DFT results

Calculations on hexagonal magnesium diboride (at a pressure of 20 GPa) with PBEsol yield a resistivity times mean free path, ρλ (in the basal plane) of 7.856 10⁻¹⁶ Ω m² and a resistivity times mean free path, ρλ (along c) of 8.853 10⁻¹⁶ Ω m².
Calculations on NiAs-type SnCu (P63/mmc) (-1.2% biaxial strain in the (0001) plane) with r2SCAN yield a resistivity times mean free path, ρλ (in the basal plane) of 8.614 10⁻¹⁶ Ω m², a resistivity times mean free path, ρλ (along c) of 10.67 10⁻¹⁶ Ω m², an energy relative to the unstrained cell of 3.446 meV/atom and a mean in-plane stress, positive in tension of -2.357 GPa.